Computed values

Formula	Case	Theory	Remark	0 K dissociation energy [eV]
anion dissociation (IrO$_{2}$I⁻ → IrOI + O⁻, gas phase)	-	ωB97M-V//ωB97X-D3(BJ)	not checked against measurements; unsure, as CCSD(T) disagrees; includes a large, rough spin-orbit shift; a ground state's spin is unsure; spin-contaminated	6.17
anion dissociation (Si(SiH$_{3}$)F⁻ → Si(SiH$_{3}$) + F⁻, gas phase)	-	ωB97M-V//ωB97X-D3(BJ)	not checked against measurements	3.91
gas-phase dissociation TaF5(AsH3)⁺ (in loosely held pieces) → TaF4(AsH3) + F⁺	-	ωB97M-V//ωB97X-D3(BJ)	not checked against measurements	13.92
gas-phase dissociation PGMEA⁻ (in loosely held pieces) → CH3OCH2C(CH3)OC(O)CH3⁻ (as loosely held pieces) + H	parent molecule: 1-methoxy-2-propyl acetate	ωB97M-V//ωB97X-D3(BJ)	not checked against measurements; the ion is at best metastable	2.67
the gas-phase dissociation Fe(C2Me2)(CO)3⁻ → Fe(C2Me2)(CO)2⁻ + CO	C2Me2: 2-butyne	ωB97M-V//ωB97X-D3(BJ)	not checked against measurements; the double hybrid and the other functionals disagree; spin-contaminated	1.13
TaH⁺ formation from gaseous TaH$_{2}$⁺ by neutral loss of H	-	ωB97M-V//ωB97X-D3(BJ)	not checked against measurements	2.71
gas-phase dissociation PdMe⁺ → Pd⁺ + CH3	-	ωB97M-V//ωB97X-D3(BJ)	not checked against measurements	2.11
gas-phase dissociation HfH(iPr)3⁺ (rearranged) → HfH(iPr)2 + iPr⁺	-	ωB97M-V//ωB97X-D3(BJ)	not checked against measurements	3.16
gas-phase dissociation MoO2Cl(NEtMe)⁺ → MoO2(NEtMe)⁺ + Cl	-	ωB97M-V//ωB97X-D3(BJ)	not checked against measurements; the ion is at best metastable	3.36
gas-phase dissociation MgH(NEtMe)⁻ → Mg(NEtMe)⁻ + H	-	ωB97M-V//ωB97X-D3(BJ)	not checked against measurements	2.00
the gas-phase dissociation MoOS2⁻ → MoS2 + O⁻	-	ωB97M-V//ωB97X-D3(BJ)	not checked against measurements; unsure, as CCSD(T) disagrees	7.84
SiCl$_{2}$(OSiH$_{3}$) + Cl⁺ dissociation channel of isolated SiCl$_{3}$(OSiH$_{3}$)⁺	-	ωB97M-V//ωB97X-D3(BJ)	not checked against measurements	7.22
the gas-phase dissociation CrOF⁻ → CrF + O⁻	-	ωB97M-V//ωB97X-D3(BJ)	not checked against measurements; unsure, as CCSD(T) disagrees	4.95
gas-phase dissociation Ga(allyl)3⁺ → Ga(allyl)2 + allyl⁺	-	ωB97M-V//ωB97X-D3(BJ)	not checked against measurements	2.94
Bi⁻ formation from gas-phase BiO⁻ by oxygen atom loss	-	ωB97M-V//ωB97X-D3(BJ)	not checked against measurements	3.66
gas-phase dissociation InH(OtBu)⁻ → InH⁻ + OtBu	-	ωB97M-V//ωB97X-D3(BJ)	not checked against measurements	3.50
gas-phase dissociation GeH2Ph⁺ → GeHPh⁺ + H	-	ωB97M-V//ωB97X-D3(BJ)	not checked against measurements	3.48
dissociation of gaseous RuF(NH2)⁺ into Ru(NH2) and F⁺	-	ωB97M-V//ωB97X-D3(BJ)	not checked against measurements	13.66
the gas-phase dissociation SiCl2(CO)⁺ → SiCl(CO)⁺ + Cl	-	ωB97M-V//ωB97X-D3(BJ)	not checked against measurements	2.43
gas-phase dissociation PO(OMe)⁺ → P(OMe) + O⁺	-	ωB97M-V//ωB97X-D3(BJ)	not checked against measurements; unsure, as CCSD(T) disagrees	10.51
the gas-phase dissociation C5F12⁻ (much stretched) → CF3CF2CFCF2CF3⁻ + F	parent molecule: perfluoropentane	ωB97M-V//ωB97X-D3(BJ)	not checked against measurements	2.23
gas-phase dissociation Ti(NH2)(NMe2)2⁺ → Ti(NH2)(NMe2) + NMe2⁺	-	ωB97M-V//ωB97X-D3(BJ)	not checked against measurements; a structure keeps a stray imaginary mode; a ground state's spin is unsure; the ion is taken intact, though it has a lower isomer	6.41
gas-phase dissociation GeCl2(NHMe2)⁻ (in loosely held pieces) → GeCl2⁻ + HNMe2	-	ωB97M-V//ωB97X-D3(BJ)	not checked against measurements	0.38
gas-phase dissociation ZnMe(Me-amd)⁺ → ZnMe + Me-amd⁺ (rearranged)	Me-amd: N,N'-dimethylacetamidinato	ωB97M-V//ωB97X-D3(BJ)	not checked against measurements	4.52